DFT results

According to CCSD(T)//ωB97X-D3(BJ), the dissociation of gaseous CoCl2(NH2) into CoCl2 and NH2 (remark: not checked against measurements) has a D_0 of 1.43 eV. According to B2GP-PLYP-D3(BJ)//ωB97X-D3(BJ), the gas-phase dissociative ionization e⁻ + InH3(py) → InH2(py) + H⁺ + 2 e⁻ (py: pyridine) (remark: not checked against measurements) has an E_th (thermochemical, 0 K) of 16.65 eV. According to rev-vdW-DF2, the O-transfer step from adsorbed WOF to the W(110) surface, WOF* → WF* + O* (remark: this method missed its lab check) has a barrier height from the adsorbed reactant to the transition state of 0.86 eV. According to ωB97X-D3(BJ), the transition state of the gas-phase reaction Si(OCH3)3(CH2CH2CH3) + cyclo[NHSiH2NHSiH2] → Si(OCH3)2(CH2CH2CH3)(cyclo[NSiH2NHSiH2]) + CH3OH (singlet path; second reactant: a molecular model of a silazane ring of two Si; surface modeled: silicon nitride) has a magnitude of the imaginary vibrational frequency of 1154 cm⁻¹ and a Σq_Hirshfeld (atoms of reactant 1) of -0.10 e. According to r²SCAN+rVV10, a free-standing (110)-oriented film of polar orthorhombic HfO2 (Pmn21, 3 cation layers thick) (indices based on a 3.4 × 5.1 × 3.8 Å unit cell, bare surfaces) (remark: this method missed its lab check) has a percentage change from bulk in the separation of cation layers 1 and 2 (labelled from the surface inwards, mean of upper and lower faces) of -1.1 %. According to DFT (PBEsol), Sn at the bcc-Mo Σ17 (530)[001] symmetric tilt grain boundary (areal solute density 1/0.87 nm⁻²) (remark: the same calculation in r2SCAN missed its lab check) has a segregation energy at the most stable site, relative to a substitutional site in bulk Mo (negative = favorable segregation) of -0.77 eV. According to LAK on r²SCAN geometries, an In atom (bonded to 5 O; to 6 O without the defect; 2.17 Å from the defect) at an O vacancy (charge 0; the missing O was bonded to 1 In and 3 Zn; nearest metals Zn at 1.7 Å, Zn at 1.8 Å, Zn at 2.1 Å, In at 2.2 Å and Zn at 2.9 Å) in amorphous indium-zinc oxide (1:5 In:Zn) (remark: such values missed their lab check, which had only other elements; a learned potential made the glass; it may ionize in a larger cell; the sign means little, as η is near 1) has a ¹¹⁵In quadrupolar coupling constant C_Q of -133 MHz. At the HSE06 hybrid DFT level, P(Ge) in zincblende GeSi (ordered model, q = +1) shows a P-Si bond length (4 nearest Si atoms) of 2.36 Å and a P–Si stretching force constant for the 4 nearest Si neighbors of 5.8 eV/Å².